Formula; Case; Theory; Remark; Minimum S-Si distance from the solute [Å]; Bader charge on the S solute atom [e]; Hirshfeld-projected local moment on the S impurity atom [Bohr magnetons]; Sulfur solute atomic volume from Voronoi analysis [Å3]
S substituted on the Ni sublattice at the Si-terminated NiSi2(111) ‖ Si-terminated 3C-SiC(111) coincidence interface; most stable site, one solute atom per 1.13 nm², matched at 9:13 surface cells, rotated by 13.9°, SiC strained by 2.9% and 2.9%; r2SCAN; an idealized interface, with no sites tried inside the SiC; 2.11; -1.43; 0.00; 15.8